1. monoclinic HfO₂(1̄11), bare, reaction GaMe3 → GaMe2* + Me* (dissociative adsorption), 1.31 nm² supercell: r2SCAN+rVV10 (remark: the saddle may be that of another motion; charges from the smooth valence density) Bader atomic charge on the reacting Hf centre at the saddle point 2.60 e, Bader atomic charge on the reacting O centre at the saddle point -1.29 e, Bader atomic charge on the reacting Ga centre at the saddle point 1.43 e, Bader atomic charge on the reacting C centre at the saddle point -0.40 e